Q: What does PBEsol give for B3N2P in I-4m2 (+1% biaxial strain in the (100) plane)?
A: The bulk modulus is 256 GPa.

Experiment gives KCl (Fm-3m) a band gap of 8.5 eV (NaCl structure, approximate value).
Task: estimate the GW (G0W0@PBE) result for KCl.
Answer: theoretical smallest direct gap 8.177 eV

Task: estimate the LDA result for PtIr in P4/mmm, No. 123.
Answer: density of states within about 0.4 eV of the Fermi level 1.300 states/eV per atom

Task: estimate the LDA result for Na4HI3 in Pm-3m (remark: doubtful: the cell and its end members may not have kept one structure).
Answer: energy of mixing from NaI and NaH in the Fm-3m structure 122.8 meV/atom